Crystal, Space group, System, Method, Remark, Result
Ti6ZnTe2, "P-62m, hexagonal", "neutral Zn_Ti (11-fold site), 27-atom supercell", DFT (r2SCAN), -, density of states within about 0.4 eV of the Fermi level 0.735 states/eV per atom
Cd4Sn5GeO16, "P-1, triclinic", "neutral Sn_i, 26-atom supercell, referenced to the pure elements", optPBE-vdW, doubtful: it includes the strain energy of another functional's geometry, formation energy 0.34 eV
Ge6SnSe8, -, "neutral Ge vacancy in a sheet, 30-atom cell", GAM, -, ionization potential 5.12 eV
VAlF5 (001) surface, "Immm, orthorhombic", 11.3 Å slab, r2SCAN+D3(BJ)-ATM, -, largest spin moment on one atom 2.412 μB
Lu2Sn2O7, Fd-3m, "La substituting for Lu, 1 in 8", DFT (r2SCAN), -, substitution energy 0.04 eV
HfPd2Cu (100) surface, "I4/mmm, tetragonal", 7.9 Å slab, DFT (r2SCAN), -, surface energy 2.14 J/m²
MgScIr4Ga2, "P4/mmm, tetragonal", -, hybrid DFT (HSE06), -, elastic constant C33 349.3 GPa; elastic constant C44 123.9 GPa; Poisson's ratio (Hill average) 0.272
HfB2, -, "(10-11) thin film, approx. thickness 15 Å, Ti instead of the outermost Hf", hybrid DFT (HSE06), -, work function 4.71 eV
LiGeSe2, "P-1, triclinic", "Al_Ge (site 3 of 3), 1 of 6 replaced", DFT (PBEsol), -, lattice constant a 6.662 Å; lattice constant b 8.641 Å; lattice constant c 10.60 Å; mean distance from the doped site to its 4 nearest neighbours 2.409 Å; change in volume per atom -0.078 %
SrCO3, Ama2, "(110) surface, 5.4 Å film", r2SCAN+D4, -, theoretical band gap 4.27 eV
As2Se3, "C2/m, monoclinic", "substitutional vanadium on the As site (3-fold site), 1 of 12 replaced", r2SCAN+rVV10, -, lattice constant a 13.62 Å; lattice constant b 3.727 Å; lattice constant c 9.525 Å; mean distance from the doped site to its 3 nearest neighbours 2.498 Å; change in volume per atom -0.449 %
CoSn4 (010) surface, "Ccce, orthorhombic", 5.7 Å slab, vdW-DF3-opt1, -, work function 4.31 eV
PtPd3, P-6m2, -, DFT (r2SCAN), -, density of states within about 0.2 eV of the Fermi level 1.932 states/eV per atom; mean Fermi velocity 2.666 10⁵ m/s
Pb4CdS3Se2 (100) surface, "I4mm, tetragonal", 4.2 Å slab, WC, -, electron affinity 3.32 eV
Au5Ag6Zn, "Immm, orthorhombic", -, DFT (r2SCAN), -, lattice constant a 4.033 Å; lattice constant b 8.394 Å; lattice constant c 12.14 Å; density 13.72 g/cm³; mean distance to the nearest neighbour 2.838 Å; shortest distance between two atoms 2.771 Å
AgGaS2 (100) surface, "Pmn21, orthorhombic", 7.8 Å slab, MGGAC, -, ionization potential 6.12 eV